Calculated properties

Crystal, Case, Theory, Remark, Ta 4f7/2 core-level binding energy relative to EF (calibrated against one experimental peak) [eV], ΔBE(Ta 4f7/2) vs. the substrate peak [eV], "Ta 4f7/2 CLS in the initial-state approximation, relative to the substrate peak [eV]", Final-state contribution to the Ta 4f7/2 core-level shift relative to the substrate peak [eV]
bare Ta(110), "surface Ta atom (bonded to 10 Ta, and to C of the adsorbate; level with the adsorbate-free surface's top heavy atom) beside reacted Pt(MeCp)Me3 (split into C8H13Pt (on Ta) and CH3 (on Ta)), coverage 0.81 per nm²", r²SCAN ΔSCF on r²SCAN+rVV10 geometries, "its lab check passed, but had no case like this; other products may be lower", 21.88, 0.31, 0.39, -0.08